Simulation summary

formula; system; theory; remark; quadrupole coupling C_Q of ¹⁷O [MHz]
amorphous InGaZnO4 generated with a cooling rate of 270 K/ps; "O atom (bonded to 1 In, 1 Ga and 2 Zn; 2.70 Å from the defect) at an O vacancy holding one H (charge -1; as H on metal; the missing O was bonded to 2 In and 2 Zn; nearest metals Zn at 1.8 Å, In at 2.1 Å, Zn at 2.1 Å, In at 2.4 Å and Ga at 3.3 Å)"; LAK on r²SCAN geometries; "such values missed their lab check; a learned potential made the glass; it may ionize in a larger cell; metals trap two of the electrons, and in HSE06 such forms are almost never as stable as charge +1"; 4.36